Compound & System & Theory & Remark & ¹⁷O quadrupole coupling C_Q (eQV_zz/h) [MHz] \\
\hline
a-InGaZnO4 at a low density of 5.53 g/cm³ & O atom (bonded to 3 In and 1 Zn; 2.64 Å from the defect) at an O vacancy (charge 0; the missing O was bonded to 1 In, 1 Ga and 1 Zn; nearest metals Ga at 1.5 Å, Zn at 1.7 Å, In at 2.1 Å, Ga at 2.8 Å and Ga at 3.3 Å) & LAK on r2SCAN geometries & such values missed their lab check; a learned potential made the glass & 3.32 \\